{"formula": "palladium (111) surface, bare before adsorption, with 11.4 × 10¹⁴ O atoms/cm² adsorbed", "case": "surface area of 0.79 nm² per cell", "xc": "r2SCAN+rVV10", "remark": "a rebuilt layer, which a real surface needn't reach; from a provisional projection; its electronic state is in doubt; r2SCAN+rVV10's magnetism here may be an artefact", "mean O-Pd ICOHP for added oxygen bonded to 3 Pd [eV]": -3.16, "avg. O-Pd bond order from ICOBI, added O on 3 Pd": 0.44}